Simulation summary

compound  system  method  mean Pb–O_carboxyl distance [Å]  mean bond length from Pb to the ligand's alcohol OH [Å]  d_avg(Pb–OH₂) [Å]  no. of H-bonds donated to outer H₂O  number of H-bonds accepted by the solute from the outer waters
aqueous species Pb(C6H5O7)(H2O)2⁻  roughly square pyramidal, singlet, ligand bound by 1 alcohol OH and 2 carboxyl O, protonated at coordinated alcohol O; ligand, in any protonation state: citrate  B3LYP-D4/C-PCM with 12 explicit outer waters  2.484  2.632  2.558  4  9